DFT results

Task: estimate the DFT (r2SCAN) result for Pb5Rh4Sn3 [P-43m] (-1.2% axial strain in the [110] direction).
Answer: density 10.79 g/cm^3, average nearest-neighbour interatomic distance 2.794 Å, shortest center-to-vertex distance in the Pb coordination polyhedron 2.750 Å, d_max from Pb to its first coordination shell 3.293 Å and ⟨ε_⊥⟩ 0.519 %